Calculated properties

We ran r²SCAN+rVV10//rev-vdW-DF2 on Si2H6* → 2 SiH3* on Si-precovered Mo(321) (5.4 Si/nm²) (periodic surface cell of 1.11 square nanometres) (remark: the same calculation in rev-vdW-DF2 missed its lab check on clean surfaces' barriers; the barrier may be far too high, as the top wasn't joined to the reactant; no saddle, as the path falls straight to the products; further bonds break past the saddle) and found that its maximum energy along the proposed reaction path, relative to the gas-phase reactant is -2.38 eV.

When the dissociation of adsorbed RuOF4 into adsorbed RuOF3 and F on C2H5-precovered Ru(0001) (4.9 C2H5 per nm²) (periodic surface cell of 1.02 square nanometres) is calculated with rev-vdW-DF2 (remark: this method missed its lab check on clean surfaces' barriers; the layer has a lower arrangement that the search missed; the layer rearranges into a higher form than its reference, and a lower one may exist; the search may have missed a lower arrangement of the layer; the barrier may be far too high, as the top wasn't joined to the reactant; any barrier to entering the layer is left out; no saddle, as the path falls straight to the products), the maximum energy along the proposed reaction path, relative to the gas-phase reactant is -4.36 eV.

When H2(ads) → 2 H(ads) on the Rh(111) surface with a preadsorbed MeCp coverage of 2.5 nm⁻² (periodic surface cell of 1.57 square nanometres) is calculated with r²SCAN+rVV10//rev-vdW-DF2 (remark: the same calculation in rev-vdW-DF2 missed its lab check on clean surfaces' barriers; any barrier to entering the layer is left out; no saddle, as the path falls straight to the products; the slab's lower magnetic state isn't used; the top lies below the separated reactants or products), the maximum energy along the proposed reaction path, relative to the gas-phase reactant is -0.21 eV.

We ran optB88-vdW//rev-vdW-DF2 on *O3 → *O2 + *O on Ir(111) predosed with oxygen to 5.8 atoms nm⁻² (periodic surface cell of 1.03 square nanometres) (remark: the same calculation in rev-vdW-DF2 missed its lab check on clean surfaces' barriers; any barrier to entering the layer is left out; no saddle was found on the path) and found that its maximum energy along the proposed reaction path, relative to the gas-phase reactant is -2.53 eV.